| formula | space group | functional | result |
|---|---|---|---|
| Br4K3Rb | Cmmm | r2SCAN+rVV10 | electrons per atom (filled shells, Rb 4p) 6.0; band centre from the valence band top (filled shells, Rb 4p) -8.65 eV; electrons per atom (filled shells, K 3p) 6.0; band centre from the valence band top (filled shells, K 3p) -11.46 eV; electrons per atom (filled shells, Br 4p) 5.8; band centre from the valence band top (filled shells, Br 4p) -0.47 eV |
| Be2K2MgSe4 | C2/m | DFT (r2SCAN) | electrons per atom (filled shells, K 3p) 6.0; band centre from the valence band top (filled shells, K 3p) -13.83 eV; electrons per atom (filled shells, Se 4p) 4.9; band centre from the valence band top (filled shells, Se 4p) -2.13 eV |